First-principles data

crystal	space group	system	method	mean nearest-neighbor separation [Å]	film thickness (nucleus to nucleus) [Å]	minimum distance between any two atoms [Å]
RbAgO2(100) surface	Cmcm, #63	9.3 Å film	hybrid DFT (HSE06)	2.172	7.105	1.980